{"formula": "Ti5MoC6", "sg": "C2/m, #12", "xc": "DFT-r2SCAN", "avg. Bader vol. (Ti) [Å3]": 7.8, "avg. Bader vol. (Mo) [Å3]": 11.0, "avg. Bader vol. (C) [Å3]": 11.9}
{"formula": "BaMgRu2Ge2", "sg": "P4mm, #99", "xc": "DFT-r2SCAN", "imaginary dielectric function ε2 (interband only) at 0.5 eV": 26, "imaginary dielectric function ε2 (interband only) at 0.75 eV": 21, "imaginary dielectric function ε2 (interband only) at 1 eV": 21, "imaginary dielectric function ε2 (interband only) at 1.25 eV": 19, "imaginary dielectric function ε2 (interband only) at 1.5 eV": 14, "imaginary dielectric function ε2 (interband only) at 2 eV": 13}
{"formula": "ScZr2Cu", "sg": "Immm", "xc": "DFT-r2SCAN", "average volume per atom [Å³ per atom]": 20.5}
{"formula": "C3H3N7O3", "sg": "P-1, #2", "xc": "r2SCAN+rVV10", "N 2p orbital occupancy per atom": 3.0, "normalized first moment of the occupied N 2p projected density of states about the VBM [eV]": -5.17}
{"formula": "NiGeF4", "sg": "Pmn21, #31", "xc": "r2SCAN+U", "hole effective mass along the a axis [m_e]": 4.4, "hole eff. mass (c direction) [m_e]": 5.8, "hole effective mass along [010] [m_e]": 9.7}
{"formula": "Rb2SbO(OH)5", "sg": "P-1, #2", "xc": "DFT-r2SCAN", "hole effective mass at 2° from the a axis [m_e]": 6.0}
{"formula": "Ti3Cu4Si2", "sg": "P-62m, #189", "xc": "DFT-r2SCAN", "real part of the dielectric function at 633 nm": -0.55, "imaginary relative permittivity (2nk) at 633 nm": 27}
{"formula": "InTe", "sg": "C2/m, #12", "xc": "r2SCAN+rVV10", "normalized first moment of the occupied Te 5p projected density of states about the VBM [eV]": -2.42}